DFT results

Crystal, Symmetry, System, Functional, Result
AgCd2AlS4, Pmn21, "temperature: 600, bands: hse06, carriers: electrons, doping: 19", "AMSET without the carriers' screening of phonons (r²SCAN's bands fitted to HSE06's, with spin-orbit coupling)", AMSET thermopower at n = 10¹⁹ cm⁻³ and T = 600 K -199 μV/K; n-type PF_max at 600 K calculated with AMSET 3.3 μW/(cm K²); maximum n-type power factor along the best axis at 600 K (AMSET) 3.5 μW/(cm K²); AMSET n-type PF_best/PF_worst at 600 K and the optimal doping for the best axis 1.1; peak n-type ZT at 600 K with an assumed lattice thermal conductivity 0.17
AgCdGaTe3, Cc, "temperature: 600, bands: hse06, carriers: electrons, doping: 19", "AMSET without the carriers' screening of phonons (r²SCAN's bands fitted to HSE06's, with spin-orbit coupling)", AMSET thermopower at n = 10¹⁹ cm⁻³ and T = 600 K -122 μV/K
CdSiSb2, I-42d, -, "AMSET without the carriers' screening of phonons (r²SCAN's bands fitted to HSE06's, with spin-orbit coupling)", AMSET thermopower at n = 10¹⁹ cm⁻³ and T = 600 K -218 μV/K; electron POP scattering rate at 600 K (undoped crystal) 10.2 per ps; fraction of electron scattering due to polar phonons in the pure crystal at 600 K 75 %; AMSET n-type conductivity at 600 K for n = 10¹⁹ cm⁻³ 626 S/cm
Rb2Te3, Pnma, "temperature: 600, bands: hse06, carriers: electrons, doping: 19", "AMSET without the carriers' screening of phonons (r²SCAN's bands fitted to HSE06's, with spin-orbit coupling)", AMSET thermopower at n = 10¹⁹ cm⁻³ and T = 600 K -442 μV/K; n-type PF_max at 600 K calculated with AMSET 10.0 μW/(cm K²); maximum n-type power factor along the best axis at 600 K (AMSET) 25.3 μW/(cm K²); AMSET n-type PF_best/PF_worst at 600 K and the optimal doping for the best axis 410.3; peak n-type ZT at 600 K with an assumed lattice thermal conductivity 0.46
AgCuHgSiTe4, I-4, -, "AMSET without the carriers' screening of phonons (r²SCAN's bands fitted to HSE06's, with spin-orbit coupling)", AMSET thermopower at n = 10¹⁹ cm⁻³ and T = 600 K -121 μV/K; electron POP scattering rate at 600 K (undoped crystal) 36.9 per ps; fraction of electron scattering due to polar phonons in the pure crystal at 600 K 93 %
Sn2SeS, Pmc21, "temperature: 600, bands: hse06, carriers: electrons, doping: 19", "AMSET without the carriers' screening of phonons (r²SCAN's bands fitted to HSE06's, with spin-orbit coupling)", AMSET thermopower at n = 10¹⁹ cm⁻³ and T = 600 K -272 μV/K; n-type PF_max at 600 K calculated with AMSET 16.6 μW/(cm K²); maximum n-type power factor along the best axis at 600 K (AMSET) 45.6 μW/(cm K²); AMSET n-type PF_best/PF_worst at 600 K and the optimal doping for the best axis 4.7; peak n-type ZT at 600 K with an assumed lattice thermal conductivity 0.49
Bi3SbTe6, R-3m, -, "AMSET without the carriers' screening of phonons (r²SCAN's bands fitted to HSE06's, with spin-orbit coupling)", AMSET thermopower at n = 10¹⁹ cm⁻³ and T = 600 K -105 μV/K; electron POP scattering rate at 600 K (undoped crystal) 57.7 per ps; fraction of electron scattering due to polar phonons in the pure crystal at 600 K 90 %; AMSET n-type conductivity at 600 K for n = 10¹⁹ cm⁻³ 387 S/cm
zinc-blende GaAs, F-43m, -, "AMSET without the carriers' screening of phonons (r²SCAN's bands fitted to HSE06's, with spin-orbit coupling)", AMSET thermopower at n = 10¹⁹ cm⁻³ and T = 600 K -126 μV/K; electron POP scattering rate at 600 K (undoped crystal) 11.3 per ps; fraction of electron scattering due to polar phonons in the pure crystal at 600 K 88 %; AMSET n-type conductivity at 600 K for n = 10¹⁹ cm⁻³ 964 S/cm
RbCuHfSe3, Cmcm, "temperature: 600, bands: hse06, carriers: electrons, doping: 19", "AMSET without the carriers' screening of phonons (r²SCAN's bands fitted to HSE06's, with spin-orbit coupling)", AMSET thermopower at n = 10¹⁹ cm⁻³ and T = 600 K -457 μV/K; n-type PF_max at 600 K calculated with AMSET 8.1 μW/(cm K²); maximum n-type power factor along the best axis at 600 K (AMSET) 24.1 μW/(cm K²); AMSET n-type PF_best/PF_worst at 600 K and the optimal doping for the best axis 657.7; peak n-type ZT at 600 K with an assumed lattice thermal conductivity 0.35
AgZnGaTe3, Cm, -, "AMSET without the carriers' screening of phonons (r²SCAN's bands fitted to HSE06's, with spin-orbit coupling)", AMSET thermopower at n = 10¹⁹ cm⁻³ and T = 600 K -215 μV/K; electron POP scattering rate at 600 K (undoped crystal) 37.3 per ps; fraction of electron scattering due to polar phonons in the pure crystal at 600 K 87 %